First-principles data

cubic HfCrFeAl(110) surface (F$\bar{4}$3m, No. 216), film 6.5 angstroms in thickness; GGA-PBEsol; avg. NN distance r$_{NN}$ 2.571 Å; separation of the film's two opposite outermost atomic planes 4.402 Å; minimum atomic pair distance r$_{min}$ 2.500 Å
CaRhSn$_{2}$, thin film exposing the (001) face, roughly 15 Å in thickness, outermost Sn sites occupied by In; r²SCAN; WF 4.03 eV
monoclinic Ge$_{3}$Si (Cm, No. 8), neutral silicon antisite on the germanium site (Si$_{Ge}$) (site 5 of 12), Si-rich limit, 64-atom supercell; SCAN (remark: doubtful: it includes the strain energy of another functional's geometry); formation energy 0.08 eV
orthorhombic WRhPt(010) surface (Imm2, No. 44), film 9.7 angstroms in thickness; r²SCAN; WF 4.86 eV
NiBiO4 (I41md), (110) surface, 7.1 Å film; WC; magnetization M 0.15 μB/atom
tetragonal Pt$_{2}$NiZn(100) surface (I4/mmm, No. 139), film 7.8 angstroms in thickness; r²SCAN; mean density of states in a window of roughly ±0.2 eV centred on E$_{F}$ 0.615 states/eV per atom; DOS spin polarization near E$_{F}$ -42.89 %; highest spin magnetic moment among all atomic sites 1.129 Bohr magnetons
monoclinic Al$_{7}$N$_{2}$As$_{5}$ (Cm, No. 8); HSE; calculated max. energy gap near E$_{F}$ 0.384 eV; calculated E$_{LUMO}$ − E$_{HOMO}$ 0.384 eV
tetragonal Ba$_{2}$YO$_{3}$F(100) surface (P4/nmm, No. 129), film 8.7 angstroms in thickness; r²SCAN; calculated energy gap 3.15 eV
Fe7Pt6 (R-3m), (10-11) surface, 8.1 Å film; GGA-PBEsol; γ$_{surf}$ 2.23 J/m^2
D022 TaAl$_{3}$, nickel substituting for tantalum (Ni$_{Ta}$), 1 of 9 replaced; r2SCAN-L; mean density of states in a window of roughly ±0.4 eV centred on E$_{F}$ 0.218 states/eV per atom
W7Mo (Im-3m), neutral W-on-Mo antisite, 32-atom cell, Mo-rich; BEEF-vdW (remark: doubtful: it includes the strain energy of another functional's geometry); formation energy 0.02 eV
tetragonal CaNi$_{2}$SiAs (I4mm, No. 107), phosphorus substituting for arsenic (P$_{As}$), 1 of 5 replaced; HSE; mean density of states in a window of roughly ±0.4 eV centred on E$_{F}$ 0.384 states/eV per atom